Computed values

BiAsO4 (bismuth arsenate) in I4_1/amd, gap: HSE06 by the Bethe-Salpeter equation (on r2SCAN's bands, from HSE06's gap) → photon energy of the first bright exciton (counted from HSE06's gap) 4.45 eV
AgAlCl4 (silver tetrachloroaluminate) in I-4, gap: HSE06 by the Bethe-Salpeter equation (on r2SCAN's bands, from HSE06's gap) → photon energy of the first bright exciton (counted from HSE06's gap) 3.81 eV
ilmenite-type NaNbO3 in R-3, gap: HSE06 by the Bethe-Salpeter equation (on r2SCAN's bands, from HSE06's gap) → photon energy of the first bright exciton (counted from HSE06's gap) 4.41 eV
LiAlBr4 (lithium tetrabromoaluminate) in I-4, gap: HSE06 by the Bethe-Salpeter equation (on r2SCAN's bands, from HSE06's gap) → photon energy of the first bright exciton (counted from HSE06's gap) 4.47 eV